Relaxed structures from a DFT study of interstitial H in amorphous In-Si oxide (In:Si = 14:1)

They can include metastable forms and reference structures, such as a clean host or a free molecule. Learned potentials proposed many of the starting structures, and made any amorphous part.

A periodic cell (HIn56O92Si4, charge +1), relaxed in r2SCAN:
153
Lattice="12.6699 0 0 0 12.6699 0 0 0 12.6699" pbc="T T T"
In 10.843 3.792 0.015
O 6.091 9.894 0.038
O 10.737 1.66 0.12
In 1.592 3.75 0.249
In 3.004 7.381 0.169
O 8.673 10.939 0.198
In 5.094 4.298 0.298
H 4.976 0.86 0.544
O 8.237 7.027 0.609
O 12.482 4.866 0.745
O 7.145 3.985 0.786
O 3.239 10.281 0.76
O 7.818 1.571 0.948
In 7.951 9.066 0.879
O 4.094 5.886 1.234
O 12.469 9.919 1.253
O 4.893 2.421 1.396
In 10.655 11.141 1.439
In 1.477 11.075 1.713
O 12.553 12.568 1.781
O 9.768 4.085 1.871
O 1.774 7.361 1.883
In 12.427 7.964 1.882
In 4.957 9.963 1.874
In 8.051 5.379 1.983
O 1.607 2.815 2.071
In 9.824 1.721 2.179
O 9.628 9.487 2.358
O 2.6 0.27 2.632
In 6.676 2.363 2.554
O 10.998 6.7 2.574
O 6.887 9.603 2.622
O 9.602 12.368 2.683
In 3.435 2.3 2.878
O 4.945 11.728 3.008
In 11.483 4.715 3.112
In 3.223 6.326 3.069
O 4.466 8.16 3.077
In 0.506 1.305 3.241
O 11.519 2.559 3.2
O 7.871 6.816 3.409
O 2.61 10.564 3.497
O 6.896 4.211 3.596
Si 3.481 11.964 3.617
In 9.658 7.813 3.712
In 8.362 10.828 3.666
O 8.447 1.984 3.802
O 3.56 4.342 3.753
O 0.025 8.994 3.8
O 5.227 1.894 4.057
O 0.543 5.507 4.106
In 6.435 8.094 4.176
In 3.331 9.062 4.737
O 0.44 12.342 4.694
O 1.897 2.077 4.757
O 10.102 5.202 4.84
O 7.328 12.211 4.796
In 8.65 3.76 4.925
O 8.252 9.07 4.931
In 5.238 3.834 5.038
In 1.734 4.123 5.075
O 2.695 7.068 5.094
In 0.445 7.431 5.093
In 12.186 10.575 5.105
O 10.034 11.309 5.243
O 3.558 12.445 5.166
O 5.291 9.43 5.325
O 10.779 8.054 5.442
In 9.019 0.581 5.472
In 5.592 0.321 5.585
O 5.714 6.532 5.654
O 1.521 9.455 5.973
O 9.868 2.381 6.071
In 1.624 0.434 6.232
O 7.007 4.272 6.28
O 3.472 4.589 6.348
In 9.569 9.604 6.517
O 5.066 2.217 6.642
In 10.327 6.344 6.643
O 0.552 3.775 6.799
Si 6.731 5.825 6.772
In 3.885 6.611 6.976
O 8.107 6.614 7.043
O 12.621 6.914 7.013
O 7.705 0.841 7.195
O 11.653 10.274 7.171
In 11.446 2.696 7.334
In 5.814 9.629 7.271
O 12.458 0.784 7.442
O 3.621 8.835 7.42
Si 2.243 9.764 7.407
O 5.499 11.679 7.375
O 2.423 11.361 7.516
In 3.354 3.095 7.735
O 7.942 10.047 7.77
O 2.537 1.248 7.96
O 10.935 4.863 7.987
O 5.721 5.819 8.05
In 6.559 2.362 8.095
O 10.046 8.027 8.061
In 0.525 5.292 8.279
In 12.041 8.479 8.476
In 11.671 11.844 8.611
In 7.415 12.034 8.622
O 2.746 6.228 8.709
O 1.364 9.276 8.686
In 3.941 12.356 8.679
In 8.142 7.961 8.933
O 7.757 3.718 8.959
O 6.108 8.442 8.972
O 1.767 3.708 9.248
O 5.705 0.814 9.333
O 4.696 3.456 9.286
O 10.729 2.618 9.354
O 9.642 12.164 9.358
In 9.631 4.396 9.613
O 0.217 6.861 9.676
In 1.199 1.709 9.773
In 6.473 4.996 9.93
In 2.309 7.909 9.917
O 11.518 9.988 9.912
O 8.335 6.121 10.074
O 4.121 10.777 10.088
O 12.271 0.405 10.212
In 3.304 4.841 10.337
O 7.204 11.038 10.429
O 2.969 0.637 10.5
In 10.071 1.196 10.662
In 5.593 9.421 10.729
In 9.51 10.607 10.833
In 4.657 1.877 10.867
O 8.741 8.704 10.878
O 10.837 5.338 11.191
O 5.076 5.575 11.244
O 3.96 8.125 11.161
O 8.057 1.128 11.255
O 6.31 2.967 11.467
O 9.004 3.436 11.643
O 0.598 2.372 11.726
In 12.663 6.401 11.73
In 9.551 6.963 11.705
O 1.294 8.32 11.741
O 1.979 5.661 11.803
In 12.543 9.854 11.759
In 3.282 11.583 11.776
O 3.439 3.331 11.905
O 11.089 11.486 12.09
Si 7.717 2.591 12.241
O 1.25 11.555 12.198
In 7.101 12.155 12.229
O 5.083 0.224 12.446
In 12.549 0.514 12.398
O 11.361 7.904 12.453

A periodic cell (HIn56O92Si4, charge +1), relaxed in HSE06:
153
Lattice="12.6699 0 0 0 12.6699 0 0 0 12.6699" pbc="T T T"
In 10.796 3.821 0.04
O 6.08 9.869 0.028
O 10.753 1.685 0.101
In 2.992 7.295 0.139
In 1.584 3.711 0.227
O 8.657 10.93 0.168
In 5.096 4.293 0.276
H 5.014 0.848 0.535
O 8.255 7.07 0.608
O 12.491 4.839 0.659
O 7.137 4.053 0.758
O 3.263 10.388 0.78
In 7.942 9.088 0.899
O 7.876 1.667 1.007
O 4.115 5.877 1.23
O 12.497 9.913 1.281
O 4.914 2.437 1.408
In 10.671 11.129 1.452
In 1.485 11.108 1.698
O 12.57 12.581 1.77
O 9.762 4.143 1.888
O 1.794 7.329 1.877
In 12.464 7.959 1.899
In 4.958 9.99 1.873
In 8.034 5.41 1.977
O 1.624 2.818 2.064
In 9.815 1.718 2.183
O 9.62 9.508 2.358
O 2.602 0.287 2.646
In 6.679 2.393 2.57
O 11.037 6.716 2.612
O 6.884 9.652 2.621
O 9.605 12.363 2.659
In 3.442 2.315 2.863
In 3.264 6.334 3.063
O 4.476 8.183 3.071
O 4.927 11.717 3.061
In 0.505 1.322 3.23
O 11.514 2.569 3.161
In 11.435 4.723 3.179
O 7.868 6.86 3.382
O 2.585 10.571 3.504
O 6.901 4.221 3.599
Si 3.454 11.967 3.632
In 9.661 7.839 3.694
In 8.365 10.863 3.675
O 8.45 1.986 3.818
O 3.561 4.353 3.766
O 0.004 8.98 3.841
O 5.214 1.911 4.056
O 0.511 5.485 4.15
In 6.442 8.13 4.172
In 3.33 9.065 4.725
O 0.425 12.353 4.701
O 1.86 2.085 4.76
O 7.329 12.242 4.821
In 8.636 3.75 4.937
O 10.074 5.188 4.862
O 8.253 9.102 4.905
In 5.239 3.831 5.041
In 1.729 4.118 5.088
O 2.701 7.069 5.077
In 0.448 7.415 5.101
In 12.2 10.583 5.123
O 3.531 12.457 5.176
O 5.277 9.418 5.338
O 10.031 11.325 5.252
O 10.736 8.038 5.443
In 9.018 0.589 5.509
In 5.561 0.311 5.552
O 5.709 6.556 5.646
O 1.549 9.45 5.976
O 9.879 2.384 6.065
In 1.601 0.445 6.235
O 6.997 4.298 6.261
O 3.472 4.562 6.353
In 9.571 9.599 6.497
O 5.12 2.199 6.646
In 10.311 6.348 6.65
O 0.511 3.79 6.795
Si 6.72 5.845 6.756
In 3.874 6.599 6.966
O 8.093 6.628 7.045
O 12.611 6.922 7.013
O 11.65 10.286 7.174
O 7.797 0.833 7.278
In 5.804 9.626 7.274
In 11.431 2.695 7.35
O 3.633 8.814 7.428
Si 2.26 9.746 7.413
O 5.512 11.679 7.362
O 12.451 0.786 7.454
O 2.436 11.34 7.534
In 3.39 3.065 7.732
O 7.941 10.034 7.735
O 2.554 1.233 7.94
O 10.911 4.877 7.995
O 5.704 5.831 8.028
In 6.585 2.319 8.123
O 10.048 8.039 8.051
In 0.513 5.29 8.266
In 12.038 8.482 8.476
In 11.669 11.846 8.626
In 7.431 11.988 8.607
O 2.736 6.209 8.696
O 1.374 9.236 8.675
In 3.957 12.339 8.672
In 8.15 7.976 8.925
O 7.729 3.728 8.962
O 6.124 8.461 8.976
O 1.771 3.678 9.22
O 5.707 0.797 9.338
O 10.679 2.625 9.344
O 4.697 3.437 9.285
O 9.657 12.155 9.406
In 9.605 4.412 9.612
O 0.204 6.839 9.669
In 1.224 1.685 9.768
In 6.458 5.029 9.896
In 2.287 7.87 9.915
O 11.561 9.988 9.921
O 8.312 6.136 10.068
O 4.127 10.781 10.099
O 12.264 0.419 10.201
In 3.29 4.801 10.317
O 7.189 11.001 10.394
O 2.995 0.63 10.478
In 10.047 1.224 10.67
In 5.557 9.396 10.729
O 8.804 8.709 10.83
In 9.55 10.601 10.848
In 4.669 1.87 10.864
O 10.791 5.353 11.196
O 5.054 5.549 11.211
O 3.929 8.111 11.161
O 8.059 1.113 11.326
O 6.306 2.939 11.498
O 8.997 3.427 11.636
O 0.679 2.292 11.722
In 12.648 6.375 11.718
In 9.55 6.986 11.702
O 1.291 8.282 11.741
O 1.973 5.63 11.771
In 12.557 9.822 11.78
In 3.266 11.597 11.757
O 3.447 3.318 11.903
O 11.105 11.447 12.119
O 1.241 11.537 12.177
In 7.079 12.103 12.159
Si 7.718 2.603 12.268
O 5.106 0.22 12.441
In 12.534 0.493 12.379
O 11.381 7.888 12.468

A periodic cell (HIn56O92Si4, charge +1), relaxed in r2SCAN:
153
Lattice="12.6699 0 0 0 12.6699 0 0 0 12.6699" pbc="T T T"
In 10.897 3.763 -0.001
O 6.077 9.741 0.011
O 10.766 1.64 0.143
In 1.608 3.767 0.246
In 2.993 7.51 0.205
O 8.628 10.978 0.172
In 5.126 4.42 0.296
O 7.218 4.13 0.599
O 8.296 7.046 0.655
O 12.503 4.874 0.759
In 7.973 9.081 0.83
O 3.216 10.113 0.762
O 7.884 1.712 0.988
O 4.138 6.027 1.234
O 12.469 9.936 1.255
In 10.664 11.171 1.432
O 4.926 2.69 1.469
In 1.497 11.068 1.711
In 4.971 9.917 1.831
O 12.585 12.571 1.782
O 9.802 4.077 1.854
O 1.763 7.395 1.921
In 12.409 7.976 1.869
O 1.597 2.778 2.044
In 8.084 5.36 1.972
In 9.81 1.748 2.188
O 9.638 9.505 2.341
O 2.697 0.247 2.614
In 6.661 2.33 2.562
O 11.015 6.695 2.602
O 6.902 9.585 2.601
O 9.602 12.383 2.678
In 3.439 2.301 2.832
In 11.484 4.703 3.124
In 3.201 6.316 3.062
In 0.498 1.311 3.244
O 11.507 2.553 3.235
O 4.481 8.162 3.166
O 4.958 11.528 3.181
O 6.907 4.191 3.534
O 7.913 6.751 3.455
O 2.544 10.583 3.541
In 8.395 10.84 3.645
In 9.666 7.827 3.693
Si 3.48 11.944 3.669
O 8.425 1.959 3.84
O 3.55 4.346 3.755
O 12.651 8.992 3.803
O 5.217 1.85 4.06
O 0.551 5.491 4.101
In 6.475 8.064 4.113
O 1.903 2.075 4.739
In 3.257 9.043 4.723
H 5.565 10.478 4.702
O 0.438 12.363 4.696
O 7.283 12.145 4.823
In 8.631 3.765 4.932
O 10.121 5.168 4.869
O 8.235 9.074 4.91
In 5.228 3.796 5.019
In 1.737 4.114 5.087
O 2.667 7.059 5.095
In 0.391 7.409 5.073
In 12.198 10.591 5.109
O 5.34 9.669 5.216
O 10.018 11.312 5.24
O 3.566 12.454 5.205
O 10.751 8.039 5.447
In 8.976 0.574 5.487
In 5.611 0.392 5.671
O 5.742 6.851 5.784
O 1.473 9.485 5.955
O 9.818 2.374 6.11
In 1.621 0.458 6.238
O 6.949 4.427 6.159
O 3.485 4.593 6.341
In 9.568 9.598 6.509
O 5.091 2.269 6.665
In 10.316 6.339 6.66
O 0.547 3.773 6.801
Si 6.715 5.922 6.789
In 3.859 6.609 6.98
O 12.612 6.914 7.01
O 8.122 6.632 7.106
O 7.601 0.842 7.175
O 3.665 8.907 7.184
O 11.644 10.29 7.17
In 11.432 2.694 7.328
In 5.823 9.643 7.288
O 12.453 0.791 7.439
Si 2.245 9.792 7.361
O 5.461 11.672 7.393
O 2.386 11.383 7.522
O 7.925 10.05 7.736
In 3.369 3.123 7.769
O 2.545 1.273 7.951
O 10.942 4.866 8.001
O 5.687 5.8 8.042
O 10.055 8.051 8.071
In 6.495 2.335 8.233
In 0.516 5.294 8.283
In 12.056 8.497 8.464
O 1.428 9.212 8.631
In 11.667 11.865 8.618
In 7.4 12.03 8.626
O 2.737 6.229 8.697
In 3.909 12.364 8.725
O 7.762 3.756 8.869
O 6.105 8.408 8.937
In 8.16 7.961 8.963
O 10.719 2.595 9.339
O 4.704 3.419 9.328
O 1.767 3.729 9.257
O 5.694 0.767 9.4
O 9.627 12.173 9.36
In 9.633 4.382 9.612
O 0.213 6.872 9.681
In 1.208 1.723 9.777
In 6.477 4.975 9.922
In 2.273 7.87 9.944
O 11.553 10.007 9.905
O 4.044 10.697 10.031
O 8.342 6.11 10.097
O 12.284 0.411 10.224
In 3.319 4.83 10.356
O 7.2 10.956 10.382
O 2.941 0.639 10.505
In 10.051 1.211 10.695
In 5.551 9.385 10.693
In 9.505 10.622 10.838
O 8.787 8.695 10.896
In 4.666 1.772 11.088
O 3.942 8.093 11.132
O 10.859 5.324 11.193
O 5.088 5.613 11.211
O 8.047 1.108 11.306
O 6.332 2.963 11.419
O 9.07 3.373 11.581
O 0.573 2.415 11.721
In 0.003 6.398 11.742
In 9.568 6.937 11.724
O 2 5.7 11.809
O 1.277 8.34 11.755
In 12.552 9.881 11.762
In 3.346 11.55 11.793
O 3.458 3.357 11.94
O 11.094 11.489 12.088
In 6.999 12.124 12.146
Si 7.728 2.649 12.242
O 1.302 11.561 12.226
O 5.043 0.043 12.351
In 12.587 0.525 12.397
O 11.37 7.894 12.473

A periodic cell (HIn56O92Si4, charge +1), relaxed in HSE06:
153
Lattice="12.6699 0 0 0 12.6699 0 0 0 12.6699" pbc="T T T"
In 10.841 3.804 0.027
O 6.059 9.676 0.015
O 10.781 1.675 0.123
O 8.6 10.969 0.148
In 1.602 3.72 0.228
In 2.986 7.375 0.159
In 5.131 4.393 0.271
O 7.217 4.177 0.579
O 12.515 4.846 0.67
O 8.322 7.081 0.652
O 3.238 10.243 0.787
In 7.954 9.097 0.851
O 7.915 1.781 1.024
O 4.154 5.986 1.235
O 12.5 9.932 1.281
O 4.946 2.705 1.495
In 10.687 11.151 1.45
In 1.51 11.106 1.696
In 4.967 9.931 1.829
O 12.605 12.587 1.774
O 9.799 4.128 1.877
O 1.791 7.354 1.905
In 12.453 7.97 1.877
O 1.619 2.784 2.049
In 8.068 5.383 1.964
In 9.816 1.741 2.188
O 9.627 9.524 2.345
O 2.712 0.262 2.635
In 6.671 2.347 2.584
O 11.065 6.711 2.644
O 6.894 9.623 2.606
O 9.607 12.377 2.65
In 3.451 2.312 2.829
In 3.243 6.316 3.06
In 0.502 1.326 3.239
O 11.508 2.561 3.202
In 11.44 4.709 3.194
O 4.489 8.171 3.159
O 4.942 11.503 3.233
O 7.911 6.795 3.417
O 6.924 4.197 3.543
O 2.521 10.593 3.551
In 9.671 7.848 3.671
In 8.392 10.867 3.653
Si 3.464 11.944 3.688
O 8.44 1.962 3.846
O 3.555 4.354 3.777
O 12.646 8.977 3.838
O 5.216 1.866 4.066
O 0.521 5.465 4.145
In 6.481 8.091 4.111
O 1.87 2.082 4.749
In 3.244 9.04 4.705
H 5.501 10.463 4.687
O 0.425 12.371 4.707
O 7.288 12.186 4.826
In 8.619 3.755 4.942
O 10.092 5.158 4.89
O 8.235 9.098 4.889
In 5.23 3.795 5.027
In 1.732 4.107 5.104
O 2.67 7.059 5.082
In 0.379 7.387 5.077
In 12.22 10.591 5.127
O 5.314 9.66 5.224
O 10.013 11.325 5.245
O 3.552 12.469 5.217
O 10.715 8.025 5.441
In 8.977 0.58 5.513
In 5.594 0.387 5.656
O 5.736 6.855 5.762
O 1.497 9.483 5.959
O 9.826 2.374 6.106
In 1.604 0.462 6.242
O 6.941 4.445 6.15
O 3.478 4.57 6.353
In 9.567 9.599 6.488
O 5.134 2.258 6.669
In 10.3 6.348 6.666
O 0.503 3.789 6.799
Si 6.706 5.94 6.771
In 3.846 6.598 6.971
O 12.6 6.924 7.01
O 8.108 6.645 7.101
O 7.658 0.83 7.229
O 3.673 8.886 7.203
O 11.64 10.3 7.17
In 11.419 2.693 7.344
In 5.809 9.644 7.29
Si 2.261 9.776 7.368
O 5.47 11.673 7.382
O 12.448 0.792 7.454
O 2.402 11.364 7.536
O 7.918 10.045 7.702
In 3.398 3.094 7.767
O 2.558 1.259 7.934
O 10.918 4.885 8.008
O 5.674 5.825 8.02
O 10.054 8.069 8.054
In 6.519 2.309 8.249
In 0.504 5.293 8.271
In 12.05 8.503 8.465
O 1.432 9.184 8.623
In 11.664 11.863 8.632
In 7.411 11.996 8.616
O 2.728 6.214 8.688
In 3.923 12.346 8.72
O 7.735 3.766 8.886
O 6.121 8.437 8.946
In 8.165 7.981 8.952
O 1.77 3.7 9.23
O 10.674 2.613 9.329
O 4.71 3.408 9.32
O 5.7 0.757 9.396
O 9.64 12.168 9.399
In 9.609 4.405 9.612
O 0.201 6.854 9.672
In 1.232 1.694 9.772
In 6.461 5.017 9.89
In 2.256 7.843 9.938
O 11.594 10.01 9.914
O 4.056 10.702 10.047
O 8.318 6.133 10.086
O 12.265 0.427 10.214
In 3.306 4.786 10.336
O 7.193 10.944 10.367
O 2.966 0.628 10.478
In 10.042 1.24 10.693
In 5.525 9.367 10.703
O 8.846 8.706 10.844
In 9.528 10.626 10.858
In 4.678 1.761 11.075
O 3.912 8.082 11.133
O 10.816 5.348 11.195
O 5.062 5.583 11.187
O 8.062 1.12 11.351
O 6.322 2.944 11.453
O 9.059 3.389 11.581
O 0.661 2.329 11.715
In 12.66 6.376 11.726
In 9.568 6.969 11.716
O 1.993 5.662 11.775
O 1.278 8.3 11.756
In 12.571 9.855 11.78
In 3.343 11.571 11.785
O 3.465 3.337 11.936
O 11.103 11.451 12.119
In 6.999 12.123 12.095
O 1.29 11.551 12.199
O 5.061 0.041 12.331
Si 7.729 2.669 12.261
In 12.569 0.504 12.38
O 11.393 7.88 12.492

A periodic cell (HIn56O92Si4, charge -1), relaxed in r2SCAN:
153
Lattice="12.6699 0 0 0 12.6699 0 0 0 12.6699" pbc="T T T"
O 6.056 9.756 0.003
In 10.812 3.786 0.082
O 8.61 10.994 0.137
O 10.755 1.669 0.238
In 3.024 7.402 0.173
In 1.549 3.726 0.283
In 5.09 4.367 0.278
O 7.216 4.212 0.46
O 8.294 7.081 0.648
O 12.458 4.826 0.845
In 7.974 9.113 0.806
O 3.22 10.127 0.75
O 7.898 1.799 1.055
O 4.172 5.979 1.251
O 12.566 9.922 1.295
O 4.953 2.668 1.508
In 10.742 11.113 1.549
In 1.566 11.09 1.754
In 7.998 5.397 1.896
O 1.795 7.318 1.888
In 12.484 7.983 1.92
In 4.969 9.912 1.855
O 12.605 12.546 1.868
O 9.763 4.126 1.957
O 1.575 2.781 2.096
In 9.841 1.727 2.213
O 9.653 9.449 2.326
In 6.658 2.197 2.643
O 11.071 6.711 2.579
O 6.919 9.559 2.585
O 2.684 0.257 2.665
O 9.635 12.37 2.699
In 3.435 2.325 2.853
O 5.048 11.72 2.908
In 11.607 4.73 3.086
In 3.224 6.319 3.087
O 4.487 8.138 3.131
In 0.519 1.293 3.331
O 11.52 2.562 3.33
O 6.871 4.155 3.451
O 7.878 6.701 3.479
O 2.741 10.562 3.519
In 8.409 10.771 3.644
Si 3.627 11.963 3.607
In 9.677 7.745 3.709
O 3.572 4.366 3.801
O 0.125 9.002 3.834
O 8.543 1.994 3.886
O 5.203 1.835 4.102
O 0.66 5.5 4.118
In 6.462 8.107 4.157
In 8.681 3.99 4.62
O 1.99 2.093 4.723
O 7.47 12.244 4.71
O 10.213 5.323 4.789
In 3.396 9.052 4.809
O 0.579 12.386 4.842
O 8.28 9.003 4.911
In 5.241 3.785 5.026
In 0.478 7.418 5.12
O 10.141 11.108 5.074
In 1.78 4.101 5.204
O 2.735 7.043 5.152
In 12.29 10.601 5.158
O 3.756 12.417 5.163
O 5.365 9.562 5.266
O 10.829 8.046 5.429
In 9.253 0.532 5.455
In 5.789 0.264 5.67
O 5.712 6.758 5.781
O 1.555 9.486 6.003
O 7.021 4.478 6.085
In 1.909 0.518 6.27
O 9.343 2.928 6.311
O 3.56 4.386 6.453
In 9.636 9.576 6.489
O 10.87 0.726 6.745
O 5.574 2.225 6.663
O 0.332 3.813 6.706
In 10.377 6.367 6.662
Si 6.729 5.934 6.79
In 3.863 6.483 7.01
O 12.654 6.938 7.048
O 7.819 0.634 7.106
O 8.132 6.642 7.103
In 11.252 2.74 7.236
In 5.869 9.557 7.229
O 11.676 10.356 7.229
In 7.542 2.66 7.331
O 3.667 8.817 7.361
Si 2.312 9.776 7.421
O 5.588 11.626 7.438
O 2.574 11.371 7.482
In 3.627 2.578 7.657
O 7.99 9.976 7.722
O 0.606 0.823 7.931
O 5.734 5.699 8.05
O 10.912 4.941 8.058
O 10.091 8.042 8.071
In 0.457 5.259 8.301
In 11.576 12.188 8.361
In 12.07 8.562 8.517
In 7.515 11.941 8.607
O 2.701 6.179 8.701
O 1.433 9.3 8.7
In 4.015 12.244 8.739
O 6.135 8.364 8.919
H 5.833 1.552 8.973
In 8.185 7.936 8.968
O 7.797 3.593 9.061
O 10.656 2.619 9.287
O 1.526 3.721 9.328
O 4.545 3.286 9.378
O 9.567 12.14 9.409
O 5.754 0.723 9.465
In 9.636 4.434 9.664
O 0.213 6.888 9.698
In 1.017 1.724 9.792
In 6.356 4.747 9.903
In 2.292 7.854 9.912
O 11.522 9.931 10.016
O 8.301 6.084 10.123
O 4.028 10.633 10.053
O 11.999 0.434 10.296
O 2.897 0.635 10.27
In 3.179 4.688 10.287
O 7.088 10.922 10.344
In 9.987 1.245 10.685
In 5.567 9.327 10.674
O 8.763 8.714 10.907
In 9.617 10.607 10.871
In 4.548 1.773 11.097
O 4.971 5.492 11.148
O 3.962 8.04 11.118
O 10.851 5.325 11.261
O 8.028 1.076 11.402
O 6.269 2.88 11.465
O 9.071 3.318 11.591
In 9.566 6.968 11.72
O 0.579 2.317 11.786
O 1.957 5.626 11.843
In 0.008 6.409 11.752
O 1.326 8.309 11.76
In 12.594 9.851 11.795
In 3.309 11.513 11.773
O 3.385 3.298 12
In 6.937 12.057 12.1
O 11.127 11.422 12.219
O 1.296 11.596 12.233
O 4.975 0.036 12.269
Si 7.697 2.636 12.264
In 12.5 0.478 12.445
O 11.388 7.889 12.501

A periodic cell (HIn56O92Si4, charge -1), relaxed in HSE06:
153
Lattice="12.6699 0 0 0 12.6699 0 0 0 12.6699" pbc="T T T"
O 6.039 9.671 0.004
In 10.756 3.823 0.109
In 3.031 7.269 0.132
O 8.568 10.994 0.056
O 10.762 1.704 0.227
In 1.537 3.663 0.265
In 5.081 4.337 0.26
O 7.199 4.231 0.48
O 8.325 7.124 0.648
O 12.457 4.787 0.799
In 7.964 9.148 0.806
O 3.256 10.263 0.766
O 7.905 1.837 1.059
O 4.213 5.955 1.255
O 12.637 9.904 1.339
O 4.952 2.683 1.534
In 10.833 11.089 1.618
In 1.602 11.138 1.744
In 4.981 9.927 1.843
In 7.989 5.434 1.888
O 1.841 7.276 1.884
In 12.552 7.964 1.948
O 12.621 12.548 1.874
O 9.751 4.18 1.969
O 1.596 2.77 2.095
In 9.841 1.706 2.198
O 9.659 9.478 2.314
In 6.665 2.246 2.637
O 11.122 6.728 2.624
O 6.933 9.607 2.584
O 2.703 0.265 2.682
O 9.639 12.352 2.652
In 3.442 2.333 2.87
O 5.054 11.706 2.941
In 11.578 4.732 3.121
In 3.289 6.324 3.088
O 4.513 8.155 3.122
In 0.523 1.306 3.333
O 11.519 2.561 3.286
O 7.894 6.751 3.448
O 6.887 4.181 3.466
O 2.736 10.572 3.539
In 8.42 10.813 3.644
Si 3.633 11.961 3.622
In 9.688 7.789 3.674
O 3.579 4.375 3.814
O 8.559 1.992 3.865
O 0.107 8.983 3.88
O 5.226 1.862 4.11
O 0.624 5.473 4.169
In 6.481 8.139 4.151
In 8.666 3.97 4.624
O 1.971 2.102 4.724
O 10.206 5.27 4.817
In 3.402 9.048 4.794
O 7.495 12.26 4.762
O 8.292 9.044 4.88
O 0.582 12.395 4.858
In 5.241 3.794 5.033
O 2.742 7.047 5.133
In 0.482 7.397 5.136
O 10.165 11.13 5.082
In 1.767 4.093 5.223
In 12.315 10.607 5.185
O 3.766 12.436 5.167
O 5.357 9.53 5.288
O 10.787 8.028 5.424
In 9.25 0.56 5.507
In 5.786 0.266 5.666
O 5.711 6.742 5.747
O 1.577 9.47 6.003
O 7.002 4.469 6.101
In 1.919 0.515 6.28
O 9.3 2.894 6.304
O 3.555 4.382 6.447
In 9.643 9.577 6.465
O 5.584 2.201 6.679
O 0.315 3.8 6.734
In 10.353 6.375 6.655
O 10.883 0.77 6.77
Si 6.717 5.942 6.775
In 3.854 6.477 7.004
O 8.117 6.65 7.093
O 12.634 6.937 7.052
O 7.851 0.644 7.172
In 11.198 2.794 7.246
In 5.865 9.547 7.239
O 11.669 10.364 7.243
In 7.527 2.658 7.37
O 3.674 8.778 7.375
Si 2.329 9.746 7.421
O 5.601 11.613 7.424
O 2.617 11.333 7.472
In 3.627 2.564 7.63
O 7.995 9.96 7.692
O 0.651 0.73 7.971
O 5.714 5.737 8.033
O 10.876 4.955 8.056
O 10.091 8.053 8.059
In 0.434 5.257 8.308
In 11.572 12.207 8.355
In 12.061 8.561 8.527
In 7.532 11.892 8.591
O 2.681 6.16 8.691
O 1.435 9.265 8.684
H 5.756 1.492 8.813
In 4.033 12.179 8.752
O 6.149 8.386 8.932
O 7.768 3.672 9.044
In 8.191 7.958 8.961
O 10.574 2.646 9.272
O 4.515 3.299 9.346
O 5.717 0.74 9.412
O 1.449 3.72 9.378
O 9.558 12.106 9.437
In 9.605 4.473 9.678
O 0.2 6.875 9.705
In 1.04 1.687 9.786
In 6.332 4.809 9.886
In 2.274 7.832 9.907
O 8.288 6.125 10.13
O 11.58 9.903 10.062
O 3.97 10.603 10.083
O 2.923 0.624 10.238
O 11.94 0.457 10.29
In 3.145 4.655 10.271
O 6.959 10.931 10.297
In 9.96 1.268 10.666
In 5.517 9.312 10.682
O 8.821 8.741 10.861
In 9.702 10.604 10.899
In 4.568 1.79 11.033
O 4.931 5.467 11.138
O 3.938 7.999 11.107
O 10.816 5.352 11.273
O 8.025 1.11 11.402
O 6.265 2.902 11.471
O 9.052 3.351 11.598
In 9.58 7.016 11.719
O 0.673 2.2 11.787
O 1.941 5.575 11.842
In 0.001 6.38 11.755
O 1.343 8.257 11.776
In 12.641 9.814 11.837
In 3.301 11.575 11.766
O 3.389 3.277 11.985
In 6.937 12.075 12.022
O 4.995 0.064 12.217
O 1.283 11.59 12.215
Si 7.689 2.663 12.27
O 11.153 11.371 12.281
In 12.467 0.45 12.432
O 11.425 7.873 12.532
